First-principles data

formula & system & method & remark & result \\
\hline
all-amorphous ZrO2-on-Al2O3 stack & Zr atom (bonded to 6 O at 2.04 to 2.24 Å; 3.6 Å from the defect's centre; 3.6 Å into the amorphous ZrO2 from the interface) at an O vacancy (charge 0; 4.2 Å into the amorphous ZrO2 from the interface) in a stack & PBEsol ΔSCF on HSE06 geometries & atoms' shifts narrowly missed their lab check; one small model of the interface; includes a wider rearrangement of the stack & core-level Zr 3d binding-energy shift (relative to the mean line inside the amorphous ZrO2 without the defect) -0.66 eV; initial-state part of the Zr 3d shift (relative to the mean line inside the amorphous ZrO2 without the defect) -0.30 eV; final-state (screening) part of the Zr 3d shift (relative to the mean line inside the amorphous ZrO2 without the defect) -0.36 eV \\
bare (100) surface of TiN & ordered monolayer of the alkyne C8H6 (R-C≡CH → RCC* + ½ H2, R = phenyl), 2-molecule cell, 3.2 molecules/nm² & BEEF-vdW on rev-vdW-DF2 geometries & not checked against measurements & reaction energy per molecule (from the uncoated surface and the gas, negative if favourable) -0.45 eV; work function of the uncoated surface 3.14 eV \\
the aqueous equilibrium [Zr(C4H4O6)(H2O)6]²⁺ ⇌ [Zr(C4H4O6)(OH)(H2O)4]⁺ + H2O + H⁺ & ligand, in any protonation state: L-tartrate & PBE0-D3(BJ)/SMD//B3LYP-D4 with 12 explicit outer waters & the same calculation in ωB97M-V/SMD missed its lab check; the method's mean absolute error on like measurements is 2.2 log units & pKa at 25 °C 2.5 \\
cubic diamond (C) & N-S pair (N_C–S_C), most favourable atomic arrangement for each defect charge & DD-r2SCAN & - & lowest principal value of the elastic dipole (positive if it expands the crystal) (charge +2, Fermi level at the valence band top) 19.6 eV; middle principal value of the elastic dipole (positive if it expands the crystal) (charge +2, Fermi level at the valence band top) 19.6 eV; highest principal value of the elastic dipole (positive if it expands the crystal) (charge +2, Fermi level at the valence band top) 37.9 eV \\